Computed values

hybrid DFT (HSE06) predicts that V2ZrN in Cmmm has an energy of formation of -0.82 eV/atom. r2SCAN+D3(BJ) predicts that ordered Cd₀.₂₅Hg₀.₇₅O in Pm has an energy of formation of -0.60 eV/atom. DFT (r2SCAN) gives Al4 Au4 Hf1 Zr3 in Imm2 an energy of formation of -0.67 eV/atom. DFT (LDA) gives kesterite Cu₂ZnGeSe₄ (remark: doubtful: it includes the strain energy of another functional's geometry) an energy of formation of -0.34 eV/atom. WC gives Br5 Cs1 In4 in I4/m (remark: doubtful: it includes the strain energy of another functional's geometry) an energy of formation of -0.89 eV/atom. WC predicts that CaCuSi3 in I4mm has an energy of formation of -0.34 eV/atom. DFT (LDA) gives Ag5 Sb1 Y1 in P4/mmm an energy of formation of 0.01 eV/atom. hybrid DFT (HSE06) predicts that Mg4ScAg3 in Im-3m (remark: doubtful: it includes the strain energy of another functional's geometry) has an energy of formation of -0.08 eV/atom. WC predicts that Ag2 Cu3 K1 P2 in R3̄m (remark: doubtful: it includes the strain energy of another functional's geometry) has an energy of formation of -0.08 eV/atom. OFR2 predicts that C1 Fe1 Mg1 Ni2 in P4/mmm (remark: doubtful) has an energy of formation of -0.07 eV/atom. PET-OMat-S (machine-learned potential) predicts that HfZrPdZn in P4mm has an energy of formation of -0.42 eV/atom. DFT (r2SCAN) gives Cd2PbSTe2 in P3m1 an energy of formation of -0.50 eV/atom. MACE-MPA-0 (machine-learned potential) predicts that Cu2CdHfSe2Te2 in Fmm2 has an energy of formation of -0.45 eV/atom. RPA@r2SCAN gives As1 Ba1 O6 V1 in P312 an energy of formation of -2.29 eV/atom. hybrid DFT (HSE06) gives C2 Nb4 Sb1 Si1 in P6̄m2 (remark: doubtful: it includes the strain energy of another functional's geometry) an energy of formation of -0.60 eV/atom. DFT (PBEsol) predicts that Hg1 La1 Y1 Zn1 in F4̄3m has an energy of formation of -0.41 eV/atom.